| Formula | Case | Theory | Remark | Result |
|---|---|---|---|---|
| Mo(N(CH₃)₂)3* → Mo(N(CH₃)₂)2* + N(CH₃)₂* on the Si-terminated Mo₅Si₃(110) surface | - | harmonic transition-state theory on RPBE//rev-vdW-DF2 | - | log10 of the forward rate constant in s⁻¹ at 200 °C 13.0; log10 of the forward rate constant in s⁻¹ at 300 °C 13.1; log10 of the forward rate constant in s⁻¹ at 400 °C 13.1; log10 k_b (s⁻¹ per site, unit coverages) at 300 °C -0.6 |
| In₂O₃ in the amorphous phase | O atom (bonded to 3 In; 3.83 Å from the defect) at interstitial H (charge -1; as H on metal; nearest metals In at 1.9 Å, In at 2.0 Å, In at 2.9 Å, In at 3.3 Å and In at 3.4 Å) | LAK on r²SCAN geometries | such values missed their lab check; a learned potential made the glass; the structure isn't a minimum in HSE06; usually not the lowest form at this charge | ¹⁷O NMR quadrupolar coupling parameter C_Q 3.21 MHz |